According to DFT-HSE06, an antimony dopant on a gallium site in alpha-GaN (charge +1, spin 1/2, about C3v symmetry, nucleus: N with 3 Ga at 1.96 Å and 1 Sb at 2.12 Å, with the most spin) has a ¹⁴N A-tensor eigenvalue of smallest magnitude of 78.4 MHz, a ¹⁴N A-tensor eigenvalue of intermediate magnitude of 78.4 MHz, a ¹⁴N hyperfine A-tensor eigenvalue with the largest absolute value of 110 MHz and a core polarisation term of the ¹⁴N isotropic HFCC of -9.06 MHz.
At the DFT-HSE06 level, B on Si's site next to C on Si's site in β-Si3N4 [P63/m] (charge +1, spin 1, about Cs symmetry, nucleus: N with 1 B at 1.61 Å and 1 Si at 1.81 Å, with the most spin) shows a ¹⁴N A-tensor eigenvalue of smallest magnitude of -13.8 MHz, a ¹⁴N A-tensor eigenvalue of intermediate magnitude of 45.4 MHz, a ¹⁴N hyperfine A-tensor eigenvalue with the largest absolute value of 47.3 MHz and a core polarisation term of the ¹⁴N isotropic HFCC of -40.1 MHz.